Simulation summary

Within PBEsol + Kubo-Greenwood, amorphous solid Ir45Ta30N25 (simulated melt quench, clamped nuclei) (remark: the same calculation in r2SCAN missed its lab check on glasses; a learned potential made the glass) is found to have a residual electrical resistivity ρ_res of 232 uOhm cm.
H trapped at a vacancy of Ni in cubic Ni1 Si2 (space group #225) (Ni vacancy creation plus H insertion beside 2 Si, chemical potentials set by H2 gas and pure nickel) was studied in r2SCAN+rVV10 on rescaled r2SCAN geometries (remark: not checked against measurements), where its solution energy without ZPE correction equals 3.47 eV and its ZPE-corrected solution energy (ZPE from r2SCAN) equals 3.50 eV.
Within ωB97M-V//ωB97X-D3(BJ), the gas-phase ion-pair formation e⁻ + Hf(GeH3)(NMe2)3 → Hf(NMe2)3⁺ + GeH3⁻ + e⁻ (remark: not checked against measurements) is found to have a 0 K thermochemical limit for the reaction of 6.79 eV.
gaseous GaMe(NiPr2) (name: (diisopropylamido)(methyl)gallium) was studied in binary-encounter-Bethe (BEB) theory on G0W0 levels//ωB97X-D3(BJ) (remark: not checked against measurements), where its total electron ionization cross section at 8 eV equals 0.135 Å², its total electron ionization cross section at 10 eV equals 0.807 Å², its total electron ionization cross section at 12 eV equals 1.64 Å², its total electron ionization cross section at 15 eV equals 4.35 Å², its total electron ionization cross section at 20 eV equals 10.4 Å² and its total electron ionization cross section at 30 eV equals 19.0 Å².
The fluorine-strontium pair (F_O–Sr_Hf) in monoclinic HfO2 (space group #14) (S = 1/2 center of charge 0 and roughly C1 symmetry, on the O site coordinated by 3 Hf at 2.08 Å on average) was studied in PBEsol on HSE06 geometries (remark: this charge is never the stable one), where its total spin population on the F atoms equals 0.00 electrons, its total spin population on the Hf atoms equals -0.01 electrons, its total spin population on the O atoms equals 1.00 electrons and its total spin population on the Sr atoms equals 0.02 electrons.
A Ga atom (bonded to 4 O; 3.31 Å from the defect) at an O vacancy holding one H (charge -1; as H on metal; the missing O was bonded to 1 In and 2 Zn; nearest metals Zn at 1.8 Å, In at 1.9 Å, Zn at 1.9 Å, In at 3.1 Å and Ga at 3.5 Å) in amorphous In-Ga-Zn oxide (In:Ga:Zn = 3:1:2) was studied in r²SCAN (remark: not checked against measurements; a learned potential made the glass; it may ionize in a larger cell; metals trap two of the electrons, and in HSE06 such forms are almost never as stable as charge +1; without the cell's charged background, about 0.2 eV higher per unit of positive charge; with the core hole its sign may differ), where its initial-state contribution to the Ga 1s binding energy shift from the average over Ga atoms in the defect-free film equals 0.16 eV and its Ga 1s binding energy shift without final-state effects, relative to the same atom in the absence of the defect equals -0.12 eV.
The silicon-silicon pair (Si_Y–Si_Y) in cubic Y2O3 (space group #206) (charge +1, spin 1/2, on the Y site with 6 O at a mean 2.28 Å and the Y site with 6 O at a mean 2.28 Å, about C1 symmetry, nucleus: Y with 6 O at 2.17 to 2.56 Å, with the most spin) was studied in DD-PBE0 on HSE06 geometries (remark: this charge is never the stable one), where its local spin population from Voronoi analysis equals 0.279 electrons.
the reaction acac* → CH3CCHC(CH3)O* + O* on Al-terminated NiAl(100) (acac: acetylacetonate) was studied in optB88-vdW//rev-vdW-DF2 (remark: not checked against measurements), where its reaction energy for separately adsorbed reactants and products equals -1.03 eV.
Within RPBE, a single Ru atom adsorbed on the Ag(111) surface at a biaxial tensile strain of 1.5% (remark: the same calculation in r2SCAN+rVV10 missed its lab check on metal adatoms) is found to have an energy change on adsorbing an isolated atom on the surface (negative if bound) of -1.976 eV.
a bilayer of GaSe-type GaInTe2 (Te-Ga-In-Te from the bottom) in AbbA BaaB stacking (site letters run upward through the stack, cations lowercase and anions uppercase) was studied in HSE06 on r2SCAN+rVV10 geometries (remark: not checked against measurements), where its E_VBM − E_vac (top-side vacuum, k at 0.12 of Γ→K) equals -5.537 eV, its projected weight of the highest-energy valence band state on layer 1 from the bottom equals 42 %, its projected weight of the highest-energy valence band state on layer 2 from the bottom equals 58 %, its CBM at M vs. vacuum (top surface) equals -4.018 eV, its proportion of the conduction-band-edge state localised in layer 1 from the bottom equals 59 % and its proportion of the conduction-band-edge state localised in layer 2 from the bottom equals 41 %.
Within r²SCAN, an interfacial N dangling bond backed by two Si and one Ga, with H added, in Si3N4 on the polar faces of Al0.25Ga0.75N (1.4 Å into the a-Si3N4 layer from interface 1 with the (0001) metal face of Al0.25Ga0.75N) (remark: one site in one model; the carrier is trapped on other atoms nearby; a lower structure may be missing; not checked against measurements) is found to have a binding energy with respect to atomic H (positive = exothermic binding), q = 0 → 0 of 4.00 eV.
Ce-doped Zn2SnO4 (P4122), 6.25% Ce_Zn, 1.5×10²¹ cm⁻³ (periodic neutral impurity centers of point group 2, first coordination shell of 4 O, pristine r2SCAN lattice vectors, non-SOC calculation) was studied in HSE06 on r2SCAN geometries (remark: not checked against measurements; unreliable, as the coarse k-mesh may polarize the carriers falsely), where its magnetic moment per dopant atom equals 1.1 μ_B, its spin magnetic moment at the Ce site equals 0.93 μ_B and its magnetic moment μ_NN on the neighbors of Ce equals -0.02 μ_B.
an added Co atom in a-SnO2 (defect charge +2, E_F at mid-gap, mean over cells (lowest-energy site in each)) was studied in r²SCAN (remark: not checked against measurements; a learned potential made the glass), where its incorporation energy with respect to bulk Co equals -2.84 eV and its solution energy relative to a free cobalt atom equals -7.46 eV.
Within B3LYP-D4/C-PCM, the third transition state in the aqueous cleavage of the Ge-O bond of Ge(OGeH3)(OH)2-OGeH3 (a cluster model of GeO2) by acid hydrolysis with H3O⁺ (3 further explicit waters, etchant at 1 mol/L, associative path; at this point: Ge-O breaks) is found to have a Ge–O distance to the leaving group of 2.376 Å and an imaginary frequency magnitude of 87 cm⁻¹.
Nitrogen on the oxygen site (N_O) in tetragonal O4 Si1 Zr1 (space group #141) (charge +3, spin 1, about C1 symmetry, nucleus: O with 1 Si at 1.63 Å and 2 Zr at 2.12 to 2.35 Å, 2.7 Å from the atom with the most spin) was studied in DD-PBE0 on HSE06 geometries (remark: this charge is never the stable one; a lower, rearranged state exists), where its ¹⁷O isotropic hyperfine coupling constant equals -4.44 MHz, its ¹⁷O anisotropic HFCC A_aniso (A∥ = A_iso + 2A_aniso) equals -2.25 MHz, its eQV_zz/h at the ¹⁷O nucleus equals -2.97 MHz and its local spin population from Voronoi analysis equals 0.024 electrons.
solid Sn(tBu)2(OAc)2 (crystalline molecular solid, P21/c symmetry, primitive-cell Z = 4) was studied in PBE0-D4//rev-vdW-DF2 (remark: the same calculation in rev-vdW-DF2 missed its lab check on differences between like compounds), where its enthalpy of sublimation at 298 K equals 91.2 kJ/mol.